DFT results

a learned potential, which relaxed it where DFT didn't run on Tc6CoGe (No. 25) finished: MLIP-optimized volume = 13.73 Å3/atom, formation energy after relaxation with a machine-learned potential only = 0.028 eV atom⁻¹, MLIP E_hull (MLIP-relaxed structure) = 97 meV/atom
r2SCAN run on pyrite-type RuTe2 finished: ρ = 8.85 g/cc, energy relative to competing phases = 11 meV/atom, atomization energy per atom = 4.00 eV atom⁻¹ [experimental value: density = 9.066 g/cm³ (pyrite)]
derived from a calculation of effective masses (r2SCAN on HSE06+D3's structure, without spin-orbit coupling) run on Cd5Zr2S4Cl10 (No. 3) finished: average intralayer effective mass of electrons at the r²SCAN level = 0.25 mₑ
PBEsol, Reuss's bound at 300 K run on HoPd5Ge (No. 123) finished: B_R (300 K, PBEsol) = 152.1 GPa
r2SCAN+U+rVV10 run on MnPtBr6 (No. 148) finished: electron DOS mass = 4.14 mₑ, closest approach in energy of the next band to the lowest conduction band in the vicinity of the CBM = 0.01 eV, effective electron mass m_n* in the direction of lowest mass = 1.93 mₑ, m*_e along the heaviest axis = 3.30 mₑ, energy of the next band above the CBM at the same k-point, relative to the CBM = 0.12 eV, hole DOS mass = 6.56 mₑ
PBEsol, harmonic run on CsCu3S2 (No. 164), element: Cu finished: lowest optical phonon frequency at Γ (PBEsol, negative if imaginary) = 58 1/cm, PBEsol maximum zone-center phonon frequency without the nonanalytic term = 438 1/cm, PBEsol-calculated frequency of the lowest-lying cell-doubling phonon (negative for an unstable mode) = 28 1/cm, PBEsol frequency of the most unstable phonon mode (negative, or 0 if no mode is unstable) = 0 1/cm, maximum lattice vibrational frequency at the PBEsol level = 443 1/cm, average phonon frequency (PBEsol) = 167 1/cm
r2SCAN run on ThWB4 (No. 65) finished: magnetization M = 0.00 Bohr magnetons per atom
optB86b-vdW run on Ge5Te3Br4 (No. 44) finished: magnetization M = 0.00 Bohr magnetons per atom
HSE06 run on Hg3OCl (No. 15) finished: computed direct band gap = 2.06 eV
r2SCAN run on LiNi (P-6m2) finished: formation energy = 0.04 eV atom⁻¹
r2SCAN run on DyReSi2 (No. 63) finished: formation energy = -0.56 eV atom⁻¹
r2SCAN+rVV10 run on ThAsN (No. 129) finished: formation energy = -1.53 eV atom⁻¹
HSE06 run on In4TeSe5 (Pm) finished: computed VBM–CBM gap = 1.56 eV
r2SCAN run on NpB6 (No. 221) finished: formation energy = -0.47 eV atom⁻¹
r2SCAN+rVV10 run on TbZrSb (No. 139) finished: formation energy = -0.96 eV atom⁻¹
linear response in PBEsol run on ordered Hf0.5Ti0.5Be (No. 225) finished: electron-phonon coupling parameter λ_el-ph = 0.13